When a (110)-oriented tetragonal Pb<sub>5</sub>SSe<sub>4</sub> surface in I4/mmm (9.1 Å thick layer) is calculated with PBEsol, the ionization energy is 4.4 eV. When monoclinic BrCdI<sub>3</sub>Sn in Cm is calculated with LDA (remark: doubtful: it includes the strain energy of another functional's geometry), the formation energy is -0.9 eV/atom. We ran LDA on an As dopant on a S site (site 5 of 5) in trigonal S<sub>5</sub>SeSn<sub>3</sub> in P3m1 (substitution level 1/20) (remark: doubtful: it includes the strain energy of another functional's geometry) and found that its substitution energy is 2.0 eV. We ran LDA on P substituting for Si (site 5 of 5) in Sn3Si5 in P3m1 (20% P) and found that its density of states within about 0.4 eV of the Fermi level is 0.240 states/eV per atom. When a sheet of MoS<sub>2</sub>Te<sub>2</sub>W (at an in-plane biaxial strain of +2.4%) is calculated with PBEsol, the electron affinity is 4.1 eV. We ran PBEsol on a (001)-oriented C38-type AlGeMn surface (11.7 Å thick layer) and found that its mean distance to the nearest neighbour is 2.556 Å, its distance between the film's outermost nuclei is 9.473 Å and its shortest distance between two atoms is 2.521 Å. Measurements on OS2Sb2 (kermesite, P-1) find a density of 4.6 g/cm³. When tetragonal OS<sub>2</sub>Sb<sub>2</sub> in P4/nmm is calculated with PBE+D3(BJ), the lattice constant a is 3.832 Å, the lattice constant c is 13.40 Å, the density is 5.461 g/cm³, the mean distance to the nearest neighbour is 2.425 Å and the mean spacing of the layers is 13.40 Å. We ran HSE06@PBE on LaYO3 in P3m1 and found that its calculated widest gap near the Fermi level is 5.800 eV and its calculated gap between filled and empty levels is 5.800 eV. We ran HSE06@PBE on a (100)-oriented orthorhombic F<sub>4</sub>MgZn surface in Cmmm (6.7 Å thick layer) and found that its calculated smallest direct gap is 6.741 eV. We ran PBE on a (010) film of MoSi<sub>4</sub>W (thickness ≈ 8 Å, indexed as {001} in the underlying tetragonal cell, As substituted for the outermost Si) and found that its mean distance to the nearest neighbour is 2.636 Å, its height between the outermost atoms is 6.840 Å and its distance from a replaced site to the nearest atom of the rest of the film is 2.719 Å. When a neutral N vacancy (site 3 of 6) in trigonal AlGa<sub>3</sub>In<sub>2</sub>N<sub>6</sub> in P3m1 (48-atom supercell) is calculated with optB88-vdW (remark: doubtful), the calculated widest gap near the Fermi level is 0.646 eV. When monoclinic Ag<sub>2</sub>As<sub>2</sub>S<sub>3</sub>Se<sub>2</sub>Te in Cm is calculated with PBE, the formation energy is 0.0 eV/atom.